Simulation summary

interstitial O2 in a-InGaZnO4 (cooling rate 270 K/ps), at a site beside a void where it rests at charge 0 as a triplet O2 molecule, with O bonded to In at 2.57 Å, and O bonded to no metal, Fermi level at the conduction band minimum, against O2 gas; HSE06 (relaxed in HSE06) (remark: a learned potential made the glass; not checked against measurements, and a related check on crystals missed; without dispersion; one site in one model); formation energy of the defect in the 0 charge state 0.51 eV; formation energy of the defect in the -1 charge state -0.29 eV; formation energy of the defect in the -2 charge state -0.60 eV
OH-terminated α-cristobalite SiO2(101) bearing 4.9 single Si–OH groups per square nanometer, Hf atom (in C4H9Cl2HfO; bonded to O and 2 Cl, and to 2 O of the surface) of the adsorbed product of the step O-HfCl3* + tBuOH → O-HfCl2(OtBu)* + HCl (earlier: HfCl4 binds at O-H and loses Cl as HCl), coverage 0.61 per nm²; r2SCAN ΔSCF on r2SCAN+rVV10 geometries (remark: its lab check passed, but had no case like this; its calibration, in a metal, may not carry over; the product may have lower forms; less sure for a transition metal in a compound); BE(Hf 4f7/2) relative to E_vac of the surface prior to adsorption (single-line experimental calibration) 22.75 eV